Computed values

Formula & Case & Method & Remark & Result \\
\hline
4H-silicon carbide & F–Ga defect pair ($\mathrm{F_{C}}$–$\mathrm{Ga_{Si}}$), energetically preferred configuration in each charge state & r2SCAN meta-GGA & not checked against measurements & relaxation volume at charge +2, Fermi level at the top of the valence band 7.4 Å3; relaxation volume for q = +2, E$_{F}$ at the CBM 8.1 Å3; biaxial strain coefficient of the formation energy ((001) plane, tensile strain positive) in charge state +2, Fermi energy at the valence-band maximum -234 meV/%; strain sensitivity of the defect formation energy under [100] uniaxial tensile stress, signed minimum over orientations (q = +2, Fermi level at VBM) -96 meV/%; max. dE_f/dε over orientations (uniaxial stress ∥ [100], tensile ε > 0, q = +2, E$_{F}$ = E$_{VBM}$) -92 meV/% \\
w-aluminum nitride & Be–Li defect pair ($\mathrm{Be_{Al}}$–$\mathrm{Li_{Al}}$), energetically preferred configuration in each charge state & r2SCAN meta-GGA & not checked against measurements & relaxation volume at charge -1, Fermi level at the top of the valence band -0.6 Å3; relaxation volume for q = -1, E$_{F}$ at the CBM -7.3 Å3; biaxial strain coefficient of the formation energy ((001) plane, tensile strain positive) in charge state -1, Fermi energy at the valence-band maximum -135 meV/%; strain sensitivity of the defect formation energy under [100] uniaxial tensile stress, signed minimum over orientations (q = -1, Fermi level at VBM) -65 meV/%; max. dE_f/dε over orientations (uniaxial stress ∥ [100], tensile ε > 0, q = -1, E$_{F}$ = E$_{VBM}$) -38 meV/% \\